Q: What does HSE06 give for PbNa2GeTe3Se in Cm, monoclinic (remark: doubtful: it includes the strain energy of another functional's geometry)?
A: The energy relative to the composition-weighted average of Na2PbGeSe4 and Na2PbGeTe4 in their Cm forms is -8.467 meV per atom.